Crystal  Space group  Functional  Result  observed
BiAlO3  Cc  r2SCAN meta-GGA  mass density 6.29 g cm⁻³; decomposition energy (negative if stable) 54 meV/atom; cohesive energy per atom 5.13 eV per atom  BiAlO3 (perovskite, R3c): density = 8.201 g/cm³ (from unit-cell volume)
CaBe2N2  I4/mcm  r2SCAN meta-GGA  mass density 2.73 g cm⁻³; decomposition energy (negative if stable) -92 meV/atom; cohesive energy per atom 5.13 eV per atom  -
CaZnSn2  R-3m  r2SCAN meta-GGA  mass density 5.22 g cm⁻³; decomposition energy (negative if stable) 30 meV/atom; cohesive energy per atom 2.93 eV per atom; total DOS at the Fermi energy 0.17 per eV per atom  -
ZnGa2TiO6  Cm  r2SCAN meta-GGA  mass density 5.47 g cm⁻³; decomposition energy (negative if stable) 39 meV/atom; cohesive energy per atom 5.26 eV per atom  -
Ti3Ru2Ir3Si2O20  Cmmm  r2SCAN+U  mass density 7.23 g cm⁻³; decomposition energy (negative if stable) 60 meV/atom; total DOS at the Fermi energy 0.14 per eV per atom  -
Cu2Mo2S5  P-1  r2SCAN+rVV10  mass density 5.20 g cm⁻³; decomposition energy (negative if stable) 33 meV/atom; cohesive energy per atom 4.66 eV per atom; total DOS at the Fermi energy 0.08 per eV per atom  -
NiMnIn2O6  P21/c  r2SCAN+U  mass density 7.00 g cm⁻³; decomposition energy (negative if stable) 43 meV/atom  -
Na2CaMn3Si6O18  P1  r2SCAN+U  mass density 3.42 g cm⁻³; decomposition energy (negative if stable) 48 meV/atom  -